Computed values

compound	space group	case	theory	remark	result
4H-carborundum	P63mc	N-on-C substitution next to a Si vacancy defect, hexagonal C site plus cubic (k) Si site, M(q = -2) = 1 μ_B, M(q = -3) = 0 μ_B	HISS	such values missed their lab check	vertical emission energy if radiative (electron capture at charge -2) 0.13 eV; vertical photoionization energy (electron release from charge -3) 1.07 eV; vertical emission energy if radiative (hole capture at charge -3) 2.61 eV; vertical photoionization energy (hole release from charge -2) 3.55 eV
β-trisilicon tetranitride	-	Ge-on-Si substitution next to interstitial H, total magnetic moment 1 μB for q = 0 and 0 μB for q = -1	HSE06	it has rearranged away from the named sites; one charge is never the lowest (negative U); such energies were too low in their lab check	vertical emission energy if radiative (electron capture at charge 0) 2.26 eV; vertical photoionization energy (electron release from charge -1) 4.46 eV; vertical emission energy if radiative (hole capture at charge -1) 1.31 eV; vertical photoionization energy (hole release from charge 0) 3.51 eV
beta-gallium sesquioxide	-	Hf-on-Ga substitution next to an O vacancy defect, CN(Ga site) = 6 O at 2.00 Å on average, CN(O site) = 3 Ga at 1.87 Å on average, total moment 1 μ_B in the +2 charge state and 0 μ_B in the +1 charge state, using the metastable structure of the +2 charge state	r2SCAN	one charge is never the lowest (negative U); the pair isn't bound at some charges; such energies were too low in their lab check	vertical emission energy if radiative (electron capture at charge +2) 1.00 eV
zinc-blende cadmium(II) telluride	F-43m	Pb-on-Cd substitution, total magnetic moment 1 μB for q = +1 and 0 μB for q = 0	HISS	such values missed their lab check	vertical emission energy if radiative (electron capture at charge +1) 1.02 eV; vertical photoionization energy (electron release from charge 0) 1.49 eV; vertical emission energy if radiative (hole capture at charge 0) 0.36 eV; vertical photoionization energy (hole release from charge +1) 0.83 eV
monoclinic hafnium(IV) oxide	-	Ba-on-Hf substitution next to a F-on-O substitution, O sublattice position coordinated by 3 Hf atoms, mean separation 2.08 Å, total spin magnetization 1 μB (charge state 0), 0 μB (charge state -1)	HSE06	one charge is never the lowest (negative U); such energies were too low in their lab check	vertical emission energy if radiative (electron capture at charge 0) 2.73 eV; vertical photoionization energy (electron release from charge -1) 5.56 eV
rutile tin(IV) oxide	P42/mnm	Ir-on-Sn substitution, total magnetic moment 1 μB for q = +2 and 2 μB for q = +1	DD-r2SCAN	such values missed their lab check	vertical emission energy if radiative (electron capture at charge +2) 2.63 eV; vertical photoionization energy (hole release from charge +2) 1.36 eV
tetragonal SrTiO3	I4/mcm	Co on Ti's site, net spin 2 μB at charge +1 and 1 μB at charge 0	DD-r2SCAN	the same atoms are lower as another defect; the spin is unsure; depends on the cell's size; may include a distortion of the host itself; such values missed their lab check	vertical emission energy if radiative (electron capture at charge +1) 2.25 eV; vertical photoionization energy (hole release from charge +1) 1.50 eV
HfZrO4 (hafnium zirconate)	Pc	interstitial N, total magnetic moment 1 μB for q = 0 and 0 μB for q = -1	HISS	such values missed their lab check	vertical emission energy if radiative (electron capture at charge 0) 1.39 eV; vertical photoionization energy (electron release from charge -1) 5.14 eV
monoclinic zirconium(IV) oxide	-	O interstitial, total magnetic moment 0 μB for q = 0 and 1 μB for q = -1	HISS	a lower electronic state was found; one charge is never the lowest (negative U); the host also self-traps holes; such values missed their lab check	vertical emission energy if radiative (hole capture at charge -1) 0.10 eV
α-quartz silicon(IV) oxide	-	Ge-on-Si substitution next to a Sn-on-Si substitution, total magnetic moment 1 μB for q = -1 and 0 μB for q = -2	DD-r2SCAN	the same atoms are lower as another defect; such values missed their lab check	vertical emission energy if radiative (electron capture at charge -1) 0.61 eV; vertical photoionization energy (electron release from charge -2) 3.79 eV; vertical emission energy if radiative (hole capture at charge -2) 6.79 eV; vertical photoionization energy (hole release from charge -1) 9.97 eV
cubic diamond (carbon)	-	substitutional Zn atom, total magnetic moment 2 μB for q = 0 and 1 μB for q = -1	HSE06	the spin is unsure; such energies were too low in their lab check	vertical emission energy if radiative (electron capture at charge 0) 3.20 eV; vertical photoionization energy (electron release from charge -1) 3.52 eV; vertical emission energy if radiative (hole capture at charge -1) 1.77 eV; vertical photoionization energy (hole release from charge 0) 2.09 eV
rhombohedral lanthanum aluminium oxide	-	Mn-on-Al substitution, total magnetic moment 3 μB for q = +1 and 4 μB for q = 0	HSE06	such energies were too low in their lab check	vertical emission energy if radiative (electron capture at charge +1) 1.47 eV; vertical photoionization energy (electron release from charge 0) 4.25 eV; vertical emission energy if radiative (hole capture at charge 0) 1.21 eV; vertical photoionization energy (hole release from charge +1) 3.99 eV
wurtzite zinc monoxide	-	Ag-on-Zn substitution next to a Zn vacancy defect, total magnetic moment 2 μB for q = +1 and 1 μB for q = 0	DD-r2SCAN	the spin is unsure; such values missed their lab check	vertical emission energy if radiative (electron capture at charge +1) 1.94 eV; vertical photoionization energy (electron release from charge 0) 3.33 eV; vertical photoionization energy (hole release from charge +1) 1.41 eV
diamond cubic Si	Fd-3m	Bi on Si's site next to Se on Si's site, net spin 0 μB at charge +1 and 1 μB at charge 0	HSE06	it has rearranged away from the named sites; such energies were too low in their lab check	vertical emission energy if radiative (electron capture at charge +1) 0.09 eV; vertical photoionization energy (electron release from charge 0) 0.18 eV; vertical emission energy if radiative (hole capture at charge 0) 0.96 eV; vertical photoionization energy (hole release from charge +1) 1.05 eV
InGaZnO4 (indium gallium zinc oxide)	P2/m	Li-on-Zn substitution next to interstitial F, ordered cation arrangement, net magnetization 3 μB (q = +1), 2 μB (q = 0), local-minimum rather than ground-state structure for q = 0	DD-r2SCAN	the same atoms are lower as another defect; such values missed their lab check	vertical emission energy if radiative (electron capture at charge +1) 1.73 eV; vertical photoionization energy (hole release from charge +1) 2.35 eV
zinc-blende gallium monoarsenide	-	S-on-As substitution next to a Ga vacancy defect, total magnetic moment 2 μB for q = 0 and 1 μB for q = -1	DD-r2SCAN	the spin is unsure; such values missed their lab check	vertical emission energy if radiative (electron capture at charge 0) 0.97 eV; vertical photoionization energy (hole release from charge 0) 0.38 eV
α-gallium mononitride	-	Al-on-Ga substitution next to a Ga vacancy defect, total magnetic moment 3 μB for q = 0 and 2 μB for q = -1	HISS	the spin is unsure; such values missed their lab check	vertical emission energy if radiative (electron capture at charge 0) 1.52 eV; vertical photoionization energy (electron release from charge -1) 2.93 eV; vertical emission energy if radiative (hole capture at charge -1) 1.13 eV; vertical photoionization energy (hole release from charge 0) 2.54 eV
cubic Y2O3	Ia-3	Mn on Y's site, on the Y site with 6 O neighbours at a mean 2.28 Å, net spin 4 μB at charge 0 and 5 μB at charge -1	r2SCAN	such energies were too low in their lab check	vertical emission energy if radiative (electron capture at charge 0) 0.70 eV; vertical photoionization energy (electron release from charge -1) 3.77 eV
ZnTe	F-43m	Ni on Zn's site, net spin 2 μB at charge 0 and 1 μB at charge -1	r2SCAN	such energies were too low in their lab check	vertical emission energy if radiative (electron capture at charge 0) 0.76 eV; vertical photoionization energy (electron release from charge -1) 1.05 eV; vertical emission energy if radiative (hole capture at charge -1) 0.75 eV; vertical photoionization energy (hole release from charge 0) 1.04 eV
hexagonal lanthanum sesquioxide	-	N-on-O substitution, total magnetic moment 1 μB for q = 0 and 0 μB for q = -1	DD-r2SCAN	such values missed their lab check	vertical emission energy if radiative (electron capture at charge 0) 2.23 eV; vertical photoionization energy (electron release from charge -1) 4.02 eV
zinc-blende ZnSe	-	Cr-on-Zn substitution, total magnetic moment 4 μB for q = 0 and 5 μB for q = -1	HSE06	such energies were too low in their lab check	vertical emission energy if radiative (electron capture at charge 0) 0.06 eV; vertical photoionization energy (electron release from charge -1) 0.50 eV; vertical emission energy if radiative (hole capture at charge -1) 1.92 eV; vertical photoionization energy (hole release from charge 0) 2.36 eV
rutile TiO2	P42/mnm	Ru on Ti's site, net spin 2 μB at charge +2 and 3 μB at charge +1	HISS	a lower electronic state was found; depends on the cell's size; such values missed their lab check	vertical emission energy if radiative (electron capture at charge +2) 2.54 eV
2H-WS2	P63/mmc	Ti on W's site, net spin 0 μB at charge 0 and 1 μB at charge -1	HISS	such values missed their lab check	vertical emission energy if radiative (electron capture at charge 0) 1.53 eV; vertical photoionization energy (electron release from charge -1) 1.55 eV; vertical emission energy if radiative (hole capture at charge -1) 0.10 eV; vertical photoionization energy (hole release from charge 0) 0.12 eV